Computed values

amorphous Ga2O3, Ga atom (neighbours O at 1.89, 1.91, 2.03 and 2.06 Å; H at 1.52 Å; nearest metal Ga at 2.84 Å; 1.52 Å from the defect) at an O vacancy holding one H (charge -1; as H on metal; the missing O was bonded to 3 Ga; nearest metals Ga at 1.6 Å, Ga at 1.6 Å, Ga at 2.1 Å, Ga at 3.3 Å and Ga at 3.4 Å) | HSE06 on r2SCAN geometries (remark: such values missed their lab check; a learned potential made the glass; metals trap two of the electrons, and in HSE06 such forms are almost never as stable as charge +1) | C_Q(⁷¹Ga): -37.6 MHz | η (EFG): 0.19
amorphous In-Ga-Zn-O (In:Ga:Zn = 1:1:2), Ga atom (bonded to 5 O; to 4 O without the defect; 2.57 Å from the defect) at interstitial H (charge -1; as a hydroxyl; nearest metals Zn at 2.4 Å, Ga at 2.6 Å, Ga at 2.7 Å, Zn at 3.0 Å and Ga at 3.0 Å) | r2SCAN meta-GGA (remark: such values missed their lab check; a learned potential made the glass; metals trap two of the electrons, and in HSE06 such forms are almost never as stable as charge +1) | C_Q(⁷¹Ga): 11.3 MHz | η (EFG): 0.34